DFT results

compound	space group	system	theory	remark	spin density integrated over the atom's Voronoi cell [electrons]
quartz (SiO2)	P3221	B-for-Si substitution, charge +1, spin 1, about C2 symmetry, nucleus: Si with 4 O at 1.59 to 1.69 Å, 1.69 Å from the atom with the most spin, mean of 2 alike	r²SCAN on HSE06 geometries	a lower, rearranged state exists; HSE06, which gave the structure, may spread the hole too far	-0.009